reduced-density amorphous InGaZnO4 (ρ = 5.24 g cm⁻³), O atom (bonded to 1 In and 3 Zn; 3.64 Å from the defect) at interstitial H (charge -1; as H on metal; nearest metals Zn at 1.6 Å, Zn at 1.8 Å, Zn at 3.3 Å, Ga at 3.4 Å and Ga at 3.7 Å); DFT-r2SCAN (remark: such values missed their lab check; a learned potential made the glass; usually not the lowest form at this charge); quadrupole coupling C_Q of ¹⁷O: 2.73 MHz; field-gradient asymmetry η: 0.36
amorphous In-Ga oxide (In:Ga = 3:1), O atom (bonded to 3 In and 1 Ga; 2.76 Å from the defect) at an O vacancy (charge 0; the missing O was bonded to 3 In and 1 Ga; nearest metals Ga at 1.6 Å, In at 1.9 Å, In at 2.4 Å, In at 2.5 Å and In at 3.7 Å); HSE06 on r²SCAN geometries (remark: such values missed their lab check; a learned potential made the glass; the sign means little, as η is near 1); quadrupole coupling C_Q of ¹⁷O: 2.83 MHz